DFT results

formula, symmetry, system, functional, remark, result
IrPtGe2, Pmc2_1, "-3.6% biaxial strain in (010), no Poisson relaxation", MACE-MPA-0 (machine-learned potential), -, "energy relative to the unstrained cell 61.06 meV/atom; mean in-plane stress, positive in tension -18.84 GPa"
In3P2As, Pmm2, -1% isotropic strain within the (001) plane, PET-OMat-S+D3(BJ) (machine-learned potential), -, "energy relative to the unstrained cell 1.292 meV/atom; mean in-plane stress, positive in tension -0.790 GPa"
GaAlAsP, Pm, -3% [010] uniaxial strain, GFN1-xTB (tight binding), -, "energy relative to the unstrained cell 6.235 meV/atom; uniaxial stress, positive in tension -3.088 GPa"
Sr2NbTiO6, P4/mmm, +1% biaxial strain in the (001) plane, PET-OMat-S (machine-learned potential), -, "energy relative to the unstrained cell 2.680 meV/atom; mean in-plane stress, positive in tension 3.259 GPa"
β-Si3N4, -, "+2.4% strain along the [1-100] axis, no transverse cell relaxation", PBEsol, doubtful, energy relative to the unstrained cell 7.436 meV/atom
vacancy-ordered double perovskite Cs2PtCl6, -, +1.5% isotropic strain within the (001) plane, CHGNet 0.3.0 (machine-learned potential), -, "energy relative to the unstrained cell 0.607 meV/atom; mean in-plane stress, positive in tension 0.189 GPa"
InAl3O6, R3, -0.75% isotropic strain within the (10-10) plane, PBEsol, -, "energy relative to the unstrained cell 1.466 meV/atom; mean in-plane stress, positive in tension -3.062 GPa"
GaAl2N3, P3m1, +2% isotropic strain within the (11-20) plane, PBEsol, -, "energy relative to the unstrained cell 11.32 meV/atom; mean in-plane stress, positive in tension 8.362 GPa"